First-principles data

[G0W0@ωB97X-D3(BJ)//ωB97X-D3(BJ)] gaseous Zn(Me-amd), name: (N,N'-dimethylacetamidinato)zinc (remark: not checked against measurements): binding energy of occupied level 25 (counted from the highest, with levels of like energy grouped) = 28.9 eV
[ωB97X-D3(BJ)] gaseous Cu(nacnac)(SMe2)⁺, doublet, cation of: (dimethyl sulfide)(N,N'-dimethyl-2,4-pentanediiminato)copper: Hirshfeld charge on the Cu atom = 0.33 e, Hirshfeld charge on the N,N'-dimethyl-2,4-pentanediiminato ligand = 0.43 e, Hirshfeld charge on the dimethyl sulfide ligand = 0.24 e, Hirshfeld spin population on the Cu atom = 0.05, Hirshfeld spin population on the N,N'-dimethyl-2,4-pentanediiminato ligand = 0.94, Hirshfeld spin population on the dimethyl sulfide ligand = 0.00
[LAK on r²SCAN geometries] amorphous InGaZnO_x (In/Ga/Zn molar ratio 2/1/3), Zn atom (neighbours O at 1.99, 2.01 and 2.07 Å; H at 1.66 Å; nearest metal Zn at 2.88 Å; 1.66 Å from the defect) at interstitial H (charge -1; as H on metal; nearest metals Zn at 1.7 Å, Zn at 1.7 Å, Zn at 2.6 Å, Zn at 2.7 Å and Zn at 3.0 Å) (remark: such values missed their lab check; a learned potential made the glass; usually not the lowest form at this charge; includes a lasting rearrangement of the glass): quadrupole coupling C_Q of ⁶⁷Zn = 20.6 MHz, field-gradient asymmetry η = 0.24
[RPBE//r²SCAN+rVV10] otherwise H-covered InN(0001)-2×2 with N adatoms, reaction SiH3* + H* → SiH4(g) (recombinative desorption) at an adatom and the nearest rest atom (N-SiH3 and In-H), 1.30 nm² cell (remark: not checked against measurements; the reference surface relaxed to a lower form): reaction energy (to the adsorbed products, before desorption) = 2.46 eV